gaseous SiH2ClNHNH2 / ωB97X-D3(BJ) / dipole moment 1.11 D
(001)-oriented TiO2/HfO2 superlattice in the rutile structure, repeat unit of 3 then 3 cation planes, zero applied stress, Pm symmetry, ideal rutile parent-cell axes, a ≤ b / PBEsol on r2SCAN+rVV10 geometries (remark: this method missed its lab check; functionals give different space groups) / optical permittivity along a 5.76 / optical permittivity along b 5.70 / optical permittivity along c 6.52
bare Si(100), with buckled dimers (p(2×2)), Si atom (bonded to 3 H and N; one of 3 alike) of intact adsorbed trisilylamine, coverage 0.85 per nm² / r2SCAN ΔSCF on r2SCAN+rVV10 geometries (remark: its lab check passed, but had no case like this; at best metastable, as a reacted form is lower) / core-level Si 2p3/2 binding energy (from the vacuum level of the adsorbate-free surface, calibrated to one measured line) 106.69 eV / core-level Si 2p3/2 binding-energy shift (relative to the substrate's own line) 2.45 eV / initial-state part of the Si 2p3/2 shift (relative to the substrate's own line) 1.11 eV / final-state (screening) part of the Si 2p3/2 shift (relative to the substrate's own line) 1.34 eV
amorphous ternary oxide containing indium and zinc in a mole ratio of 5 to 1, O atom (bonded to 3 In; 1.74 Å from the defect) at interstitial H (charge +1; as a hydroxyl; nearest metals In at 2.6 Å, In at 2.7 Å, In at 2.7 Å, In at 2.8 Å and In at 3.0 Å) / r2SCAN (remark: not checked against measurements; a learned potential made the glass; without the cell's charged background, about 0.2 eV higher per unit of positive charge; with the core hole its sign may differ) / initial-state O 1s binding-energy shift (relative to its element's mean in the defect-free film) 0.66 eV / initial-state O 1s binding-energy shift (relative to the same atom without the defect) 0.50 eV
aqueous cleavage of the Hf-O bond of Hf(OH)3-OZr(OH)3 (a cluster model of doped or mixed HfO2) by HF2⁻, 3 additional explicit waters, etchant concentration 1 mol/L, via initial coordination of the entering group to the metal / r2SCAN-D4/SMD//B3LYP-D4 (remark: this method missed its lab check; the metal has fewer neighbors than in many solids, so may react far more easily than its film; the metal may hold too few waters; ωB97M-V's barriers on metals are below measured ones; forms with a further bridge, which can be much lower, were left out) / Gibbs energy barrier at 25 °C (largest rise from the reactants or any minimum reached first) 56.9 kJ/mol / log10 of the Eyring rate per bond in s⁻¹ (25 °C, 1 mol/L of etchant) 2.8
the aqueous conversion of [Co(C3H2O4)(H2O)4]⁺ (octahedral, singlet, ligand bound by 2 carboxyl O) to [Co(C3H3O4)(OH)(H2O)4]⁺ (octahedral, quintet, ligand bound by 1 carboxyl O, protonated at carboxyl O), balanced by liquid water; ligand, in any protonation state: malonate / ωB97M-V/SMD//B3LYP-D4 with no outer waters (remark: not checked against measurements) / standard Gibbs energy change at 25 °C 50.2 kJ/mol
aqueous cleavage of the Si-C bond of Si(OH)3-CH2Cl (a cluster model of a low-k film, as made or after a plasma) by water, competing associative path, not the lowest found, 3 extra explicit waters, pure water / LC-ωPBE-D3(BJ)/SMD//B3LYP-D4 (remark: this method missed its lab check) / Gibbs energy barrier at 25 °C (largest rise from the reactants or any minimum reached first) 185.7 kJ/mol
aqueous oxidation of the Si-Si bond of SiH2-SiH2 in the ring SiH2(SiH2)3 (a cluster model of amorphous silicon) by H2O2, 3 addl. explicit H2O, 1 M etchant, alt. path (not lowest found), stepwise oxidation / r2SCAN-D4/SMD//B3LYP-D4 (remark: this method missed its lab check) / Gibbs energy barrier at 25 °C (largest rise from the reactants or any minimum reached first) 74.0 kJ/mol
bare Mo(110), reaction Mo(NtBu)2(NMe2)2 → Mo(NtBu)(NMe2)2* + NtBu* (Mo(NtBu)2(NMe2)2 = bis(tert-butylimido)bis(dimethylamido)molybdenum), 1.54 nm² cell / r2SCAN+rVV10 / Bader charge of the reacting N atom at the transition state -1.22 e
clean silver (111) surface, ordered monolayer of the carboxylic acid C5H10O2 (R-COOH → RCOO* + ½ H2, R = butyl), 2-molecule cell, 3.97 molecules/nm² / rev-vdW-DF2 (remark: this kind of calculation missed its lab check; such changes were mostly too negative) / change in work function on coating -0.26 eV
SiI3N(C(CH3)(NCH(CH3)2))(CH(CH3)2)* dissociation to SiI3* + iPr-MeAMD* over the nickel-terminated (100) facet of δ-Ni2Si (lattice constants b < a < c), iPr-amd: N,N'-diisopropylacetamidinate / harmonic transition-state theory on rev-vdW-DF2 (remark: this method missed its lab check on barriers; the path may rise further; only an estimate, as no saddle converged; further bonds break past the saddle) / log10 of the backward rate constant in s⁻¹ (300 °C, per site at unit coverages) -6.5 / log10 of the reaction probability per collision from the gas (300 °C) 0.0
HCN on Si-terminated MnP-type RhSi(011), axes b < a < c / optB88-vdW//rev-vdW-DF2 (remark: the same calculation in rev-vdW-DF2 missed its lab check) / adsorption energy (negative if bound) -1.00 eV / formation energy (against CH4(g), NH3(g) and H2(g)) 2.09 eV
a-InGaZnO4, Zn atom (bonded to 4 O; 2.46 Å from the defect) at an O vacancy holding two H (charge +2; as one H on metal and a hydroxyl; the missing O was bonded to 2 In, 1 Ga and 1 Zn; nearest metals Ga at 2.0 Å, In at 2.2 Å, Zn at 2.5 Å, In at 2.5 Å and Zn at 3.2 Å) / r2SCAN (remark: such values missed their lab check; a learned potential made the glass) / quadrupole coupling C_Q of ⁶⁷Zn -21.9 MHz / field-gradient asymmetry η 0.77
wurtzite GaN with Gd on 33.3% of the cation sites, (0001) film at 0% biaxial strain, one quasi-random Ga32Gd16N48 cell / r2SCAN+rVV10 (remark: this method missed its lab check) / optical permittivity perpendicular to c 6.27 / optical permittivity along c 6.29
Si–H scission in Si native oxide by HF(aq) (cluster model: Si(OSiH3)(SiH3)2-H), associative attack at 1 molar etchant, with 3 more water molecules included explicitly / ωB97M-V/C-PCM//B3LYP-D4 (remark: this method missed its lab check; the change with temperature is unreliable) / log10 of the Eyring rate per bond in s⁻¹ (80 °C, 1 mol/L of etchant) -0.7
Pd3S (Cmcm), crystal structure from r²SCAN, cell edges b, c, a in order of increasing length / PBEsol / product ρλ of resistivity and mean free path (constant mean free path, along a) 19.7 ×10⁻¹⁶ Ω m² / product ρλ of resistivity and mean free path (constant mean free path, along b) 36.1 ×10⁻¹⁶ Ω m² / product ρλ of resistivity and mean free path (constant mean free path, along c) 35.3 ×10⁻¹⁶ Ω m² / product ρλ of resistivity and mean free path (constant mean free path, from the conductivity's mean over directions) 28.1 ×10⁻¹⁶ Ω m²
transition state of the gas-phase oxidative addition Ir(EtCp) + NH3 → IrH(EtCp)(NH2), along the singlet reaction coordinate / ωB97X-D3(BJ) / magnitude of the imaginary frequency 1263 cm-1 / total Hirshfeld charge on the first reactant's atoms -0.06 e
diffusion of the interstitial N along the Σ5 (210)[001] symmetric tilt grain boundary in L12 Al3Sc / PBEsol (remark: not checked against measurements) / segregation energy from the same defect in bulk Al3Sc (negative if bound) -0.63 eV
4H-SiC, F interstitial neighboring a Si vacancy (F_i–V_Si), 4H polytype, charge -1, spin 1, on the hexagonal site of Si, about Cs symmetry, nucleus: C with 3 Si at 1.81 to 1.83 Å, with the most spin, mean of 3 alike / HSE06 / isotropic ¹³C hyperfine coupling a 55.6 MHz / axial ¹³C hyperfine coupling b (A∥ = a + 2b) 24.3 MHz / net spin on the atom (in its Voronoi cell) 0.530 electrons / net s spin on the atom (in its PAW sphere) 0.024 electrons / net p spin on the atom (in its PAW sphere) 0.276 electrons
porous methylated silica glass (SiCOH) containing two CH3 groups per three Si (modeled by Si27C18O45H54), one HF molecule, deepest energy well in a single cell, centered 2.67 Å from the closest atom of the undisturbed matrix, with a closest contact of 1.63 Å between H and O / r2SCAN+rVV10 (remark: not checked against measurements; the glass is a bond-switching model) / solution energy (from the free gas, negative if bound) -0.55 eV / zero-point correction to the solution energy 0.07 eV
elementary step SiH3N(CH3)2* + * → SiH2N(CH3)2* + H* on tetragonal WSi2(112) with Si termination / rev-vdW-DF2 (remark: the saddle has no imaginary mode on a rigid slab) / Si-H distance in the transition state (breaking bond) 1.71 Å / net Bader charge on the adsorbate in the transition state -0.53 e / zero-point correction to the forward barrier -0.09 eV
amorphous In-Ga-Zn oxide (In:Ga:Zn = 1:3:2), In atom (bonded to 5 O at 2.08 to 2.24 Å), defect-free, quenched sample 2 / HSE06 on r2SCAN geometries (remark: such values missed their lab check, which had only other elements; a learned potential made the glass) / quadrupole coupling C_Q of ¹¹⁵In 346 MHz
t-ZrO2 (112) slab in vacuum (P42/nmc, 8 cation layers), Miller indices referred to a 3.6 × 3.6 × 5.2 Å cell, 4 H2O adsorbed per 37 Å² surface cell on each side / r2SCAN+rVV10 (remark: not checked against measurements; it may have no barrier to the lower form; sensitive to the arrangement of H; only metastable; the k-mesh can miss a band edge) / ionisation energy (mean of both faces) 6.36 eV / electron affinity (mean of both faces) 1.61 eV / calculated band gap (counting any surface states) 4.75 eV
2,2,6,6-tetramethyl-3,5-heptanedione (enol) adsorbed on TiN(111), with a full layer of O in the places of the next N, and H on one O in three, non-dissociative adsorption, θ = 0.62 nm⁻² / rev-vdW-DF2 (remark: not checked against measurements; an idealized termination) / adsorption energy (negative if bound) -1.12 eV